magnesium orthogermanate (Cmc2<sub>1</sub>), fixed Mg<sub>2</sub>SiO<sub>4</sub> cell; r2SCAN; mean nearest-neighbour (NN) spacing 1.887 Å; mean bond length between the Ge site and its 6 nearest neighbours 1.885 Å
ordered AlP<sub>0.75</sub>Sb<sub>0.25</sub> (R3m), under uniaxial strain of +2.4% in the [0001] direction, other dimensions fixed; r2SCAN; mean nearest-neighbour (NN) spacing 2.430 Å; min. Sb–1NN distance 2.574 Å; distance from Sb to its farthest first-shell neighbor 2.700 Å